Q: What does transition-state theory on HSE06-D3(BJ)//r2SCAN+rVV10 give for RuO4 adsorbed on a full inhibitor layer of (dimethylamino)trimethylsilane (bound by SiMe3(NMe2) + H* → SiC3H9* + C2H7N; 2.8 per nm²) on amorphous SiO2 with 4.1×10¹⁴ OH/cm² (surface cell area 1.45 nm²) (remark: not checked against measurements; one patch of a glass that a learned potential made; the slab has a lower form; with estimated vibrations)?
A: The Arrhenius activation energy Ea,des for desorption of the intact molecule, T = 250 °C is 0.29 eV, the log10 of the rate constant for non-dissociative desorption in s⁻¹ at 150 °C is 11.9, the log10 of the rate constant for non-dissociative desorption in s⁻¹ at 250 °C is 12.6 and the log10 of the rate constant for non-dissociative desorption in s⁻¹ at 350 °C is 13.0.

Q: What does transition-state theory on optB88-vdW//r2SCAN+rVV10 give for tetrakis(dimethylamido)hafnium adsorbed on a full inhibitor layer of trimethoxy(phenyl)silane (bound by SiPh(OMe)3 → SiC9H13O3* + ½ H2; 1.3 per nm²) on clean W(110) (surface cell area 1.48 nm²) (remark: not checked against measurements; with estimated vibrations)?
A: The Arrhenius activation energy Ea,des for desorption of the intact molecule, T = 250 °C is 1.19 eV, the log10 of the rate constant for non-dissociative desorption in s⁻¹ at 150 °C is 4.9, the log10 of the rate constant for non-dissociative desorption in s⁻¹ at 250 °C is 7.7 and the log10 of the rate constant for non-dissociative desorption in s⁻¹ at 350 °C is 9.5.